Simulation summary

| Crystal | Case | Functional | Remark | per-cell infrared absorption intensity for light polarized normal to the surface [km/mol] |
|---|---|---|---|---|
| α-cristobalite SiO2(101) with a single-silanol density of 4.9 nm⁻² | band of the umbrella of CH3 bonded to C (one mode per cell) at the reacting site after the step O-SiMe3* + ZnEt2 → O-ZnEt* + SiMe3Et (earlier: SiMe3(NMe2) binds at O-H and loses NMe2 as HNMe2), A_cell = 1.6 nm² | PBEsol | not checked against measurements; the product may have lower forms | 0.7 |